First-principles data

| Formula | System | Theory | Remark | Result |
|---|---|---|---|---|
| star-C4 adsorbed on Ir(211) | star-C4: three bare carbon atoms around a fourth | optB88-vdW//rev-vdW-DF2 | the same calculation in rev-vdW-DF2 missed its lab check; the surface itself rearranges | E_form using CH4 gas and H2 gas as references 6.70 eV |
| CH3CH2CH2CH2_ads on rhodium (111) | - | r2SCAN+rVV10//rev-vdW-DF2 | the same calculation in rev-vdW-DF2 missed its lab check; the slab's lower magnetic state isn't used | E_form using CH4 gas and H2 gas as references 2.06 eV |
| cyclo[C(CC)CHCHC(CH)CHCH] adsorbed on Ru(0001) | - | optB88-vdW//rev-vdW-DF2 | the same calculation in rev-vdW-DF2 missed its lab check | E_form using CH4 gas and H2 gas as references 8.86 eV |
| CH3CH2CHC adsorbed on Al-terminated Al3Ti(110) | - | optB88-vdW//rev-vdW-DF2 | the same calculation in rev-vdW-DF2 missed its lab check | E_form using CH4 gas and H2 gas as references 3.32 eV |
| CH3NC adsorption on Ru/Si-terminated CsCl-type RuSi(110) | - | r2SCAN+rVV10//rev-vdW-DF2 | the same calculation in rev-vdW-DF2 missed its lab check | formation energy referenced to gas-phase CH4, NH3 and H2 2.93 eV |
| one N atom replacing one O atom in amorphous In-Zn oxide (In:Zn atomic ratio 1:5) | at an O site originally bonded to Zn at 1.94 Å, In at 2.09 Å, In at 2.25 Å, Fermi level at the conduction band minimum, against ½N2 and ½O2 | HSE06 (relaxed in HSE06) | a learned potential made the glass; not checked against measurements, and a related check on crystals missed; one site in one model; may include the glass's own relaxation | formation energy at charge +1 4.51 eV; formation energy at charge 0 4.61 eV; formation energy at charge -1 3.88 eV |
| an interstitial O2 molecule in amorphous In-Ga-Zn oxide (In:Ga:Zn = 3:1:1) | at a site beside a void where it rests at charge 0 as a triplet O2 molecule, with O bonded to no metal, and O bonded to no metal, Fermi level at the conduction band minimum, against O2 gas | hybrid DFT (HSE06) | a learned potential made the glass; not checked against measurements, and a related check on crystals missed; without dispersion; one site in one model; includes a lasting rearrangement of the glass | formation energy at charge 0 0.75 eV; formation energy at charge -1 0.47 eV |
| CH2NH2_ads on copper (111) | - | optB88-vdW//rev-vdW-DF2 | the same calculation in rev-vdW-DF2 missed its lab check | formation energy referenced to gas-phase CH4, NH3 and H2 1.32 eV |
| O interstitial in amorphous In-Ga-Zn-O (In:Ga:Zn = 4:2:3) | at a site where it rests at charge 0 as a peroxide ion, with O bonded to Ga at 1.96 Å, In at 2.19 Å, and O bonded to In at 2.09 Å, Zn at 2.19 Å, In at 2.64 Å, Fermi level at the conduction band minimum, against ½O2 | HSE06 (relaxed in HSE06) | a learned potential made the glass; not checked against measurements, and a related check on crystals missed; one site in one model; includes a lasting rearrangement of the glass | formation energy at charge -1 0.18 eV; formation energy at charge -2 -0.91 eV |
| F_O defect in amorphous InGaZnO4 with a low mass density of 4.75 g cm⁻³ | at an O site originally bonded to Ga at 1.83 Å, Zn at 2.00 Å, In at 2.06 Å, Fermi level at the conduction band minimum, against ½F2 and ½O2 | DD-PBE0 | a learned potential made the glass; not checked against measurements; one site in one model | formation energy at charge +1 0.38 eV |
| atomic C surface species on the Al-terminated (100) face of RuAl | - | RPBE//rev-vdW-DF2 | the same calculation in rev-vdW-DF2 missed its lab check | E_form using CH4 gas and H2 gas as references 2.68 eV |
| O vacancy holding one H in amorphous Ga-Zn oxide (Ga:Zn = 1:1) | mean over sites, Fermi level at the conduction band minimum, against ½O2 and ½H2 | HISS | a learned potential made the glass; not checked against measurements | formation energy at charge +1 4.56 eV |